Ga_Si at the abrupt SiO2/Si(111) interface, incorporated dose: 1.95x10^14 at/cm2 / r2SCAN (remark: a nearly equal site gives another shift; includes band bending; an idealized interface; this method failed its lab check) / ΔV_dopant (electron energy, SiO2 − Si) 0.17 eV
interstitial Na at the SiO2/Si(001) interface, rough model, incorporated dose: 1.69x10^14 at/cm2 / r2SCAN (remark: includes band bending; an idealized interface; this method failed its lab check) / ΔV_dopant (electron energy, SiO2 − Si) -1.41 eV
Al_Si at the abrupt SiO2/Si(111) interface, incorporated dose: 1.95x10^14 at/cm2 / HSE06 (remark: a nearly equal site gives another shift; includes band bending; this method puts another site lower; a lone dopant may differ; an idealized interface; this method failed its lab check) / ΔV_dopant (electron energy, SiO2 − Si) 1.77 eV
P_Si at the SiO2/Si(001) interface, interface model with a dimer, incorporated dose: 1.69x10^14 at/cm2 / HSE06 (remark: includes band bending; an idealized interface; this method failed its lab check) / ΔV_dopant (electron energy, SiO2 − Si) -0.40 eV